First-principles data

PBEsol run on C14 Laves phase ZrRe2, neutral missing zirconium atom (VZr), 36 atoms per supercell (remark: doubtful: the average over energy may be far from the value at the Fermi level itself, and can even change the other way) finished: density of states within about 0.4 eV of the Fermi level = 0.864 states/eV per atom
PBEsol run on SrLaPd4As4 (#12) finished: formation energy = -0.9 eV per atom
PBE run on Al4HfZrC5 (#160), neutral missing aluminum atom (VAl) (site 4 of 4), 33-atom cell, chemical potentials of the pure elements finished: formation energy = 5.5 eV
r2SCAN+D3(BJ) run on AgBiPCl (#160) finished: lattice constant a = 3.906 Å, lattice constant c = 21.20 Å, density = 6.814 g/cm³, mean distance to the nearest neighbour = 2.714 Å, mean spacing of the layers = 7.067 Å
HSE06@PBE run on hafnium(IV) oxide, film with its surfaces parallel to the (010) planes, with a thickness of about 8 Å finished: calculated band gap = 3.3 eV
PBEsol run on GaB2Al3As6 (#157) finished: formation energy = -0.1 eV per atom
LDA run on face-centered tetragonal indium metal, (001)-oriented surface, d_slab = 9.0 Å finished: density of states within about 0.2 eV of the Fermi level = 0.496 states/eV per atom
PBEsol run on rubidium fluoride (#225) finished: calculated smallest direct gap = 6.123 eV [measured: band gap = 10.5 eV (rocksalt, 80 K, direct, Γ15(3/2)-Γ1 interband threshold, optical absorption)]
PBEsol run on LiAl3, film with its surfaces parallel to the (111) planes, ~12 Å thick, outermost Al replaced by Ga finished: mean distance to the nearest neighbour = 2.807 Å, height between the outermost atoms = 9.688 Å, distance from a replaced site to the nearest atom of the rest of the film = 2.821 Å
PBE run on TiTaAl4 (#74), tin replacing aluminum (SnAl) (site 2 of 4), 1 out of 16 finished: lattice constant a = 4.012 Å, lattice constant b = 3.971 Å, lattice constant c = 24.72 Å, mean distance from the doped site to its 12 nearest neighbours = 2.883 Å, change in volume per atom = 2.082 %
PBEsol run on Cu2S (I41/amd), Cl substituting for S, 1 in 8 finished: density of states within about 0.4 eV of the Fermi level = 0.136 states/eV per atom
PBE+D3(BJ) run on Bi2Sb2S3Se3 (#8) finished: hole mass (harmonic mean over directions) = 0.541 m_e
PET-OMat-S (machine-learned potential) run on CoRuCu2Al8 (#139) finished: volume = 16 Å³ per atom
PET-MAD-S 1.6 (machine-learned potential) run on Zn4SnGeSi2N8 (P1) finished: volume = 11 Å³ per atom
r2SCAN run on SnGe3 (P-3m1), (10-10) surface, 3.6 Å film, hydrogen-capped finished: surface energy relative to the bulk and H2 molecules = 0.284 J/m²
PBEsol run on CoNi2O3 (#164) finished: volume = 9 Å³ per atom
PBEsol run on HfRe2 (#194), (10-10)-oriented surface, d_slab = 9.0 Å finished: surface energy = 3.1 J/m²
PBEsol run on HgZnSSe (#156) finished: lattice constant a = 4.038 Å, lattice constant c = 13.47 Å
LDA run on indium monoarsenide, film with its surfaces parallel to the (110) planes, ~11 Å thick, outermost As replaced by Sb finished: electron affinity = 4.3 eV
r2SCAN run on MgBe3O4 (Cm), (010) surface, 7.1 Å film (remark: doubtful: it includes the strain energy of another functional's geometry) finished: surface energy = 1.0 J/m²
HSE06@PBE run on Ag2Na2Cl3Br (#25), neutral chlorine on the bromine site (ClBr), biaxial ε∥ = +2.4%, (001) plane in the ordered lattice's basis, cell size 32 atoms finished: calculated widest gap near the Fermi level = 3.618 eV, calculated gap between filled and empty levels = 3.618 eV
PBE run on monoclinic gallium sesquiselenide, (010)-oriented surface, d_slab = 5.8 Å finished: ionization potential = 5.4 eV
PBEsol run on NiSe (R3m), (11-20) surface, 19.7 Å film finished: calculated band gap = 0.0 eV
HSE06 run on SnGeSi8C10 (#1) finished: calculated band gap = 2.2 eV